Simulation summary

Within HSE06, rhombohedral Ag2GeTeO6 in R3, No. 146 is found to have a calculated electronic band gap of 2.09 eV. Within r²SCAN+rVV10, hexagonal Hf3Sn in P6_3/mmc, No. 194 is found to have a calculated electronic band gap of 0.00 eV. monoclinic NaLiZnP2O7 in P2_1/c, No. 14 was studied in HSE06, where its calculated electronic band gap equals 6.42 eV. Within r²SCANh, orthorhombic Rb2SiSb2 in Ibam, No. 72 is found to have a calculated electronic band gap of 1.28 eV. Na3Ca2TaO6 in Fddd was studied in HSE06, where its calculated electronic band gap equals 5.96 eV. Cu2HgIn2S5 in Cm was studied in r²SCAN+rVV10, where its calculated electronic band gap equals 0.00 eV. monoclinic ZnNiTe3O8 in C2, No. 5 was studied in HSE06, where its calculated electronic band gap equals 4.58 eV. Within r2SCAN, orthorhombic Y2ScN3 in Immm, No. 71 is found to have a calculated electronic band gap of 0.50 eV.